Simulation summary

r2SCAN+rVV10 with HSE06 band edges run on Al2SbAs (space group P-4m2), interstitial C, an ordered alloy, in the growth that favours it most, with chemical potentials relative to the elements of 0 eV for C (remark: a lower state may be missing; not checked against measurements) finished: energy of formation for net charge +2 with the electron chemical potential at the VBM = 3.76 eV, energy of formation for net charge +1 with the electron chemical potential at the VBM = 3.43 eV, energy of formation for net charge 0 with the electron chemical potential at the VBM = 3.69 eV, energy of formation for net charge -1 with the electron chemical potential at the VBM = 4.68 eV, energy of formation for net charge -2 with the electron chemical potential at the VBM = 6.20 eV, formation energy ΔEf with the Fermi level at the center of the bandgap = 3.69 eV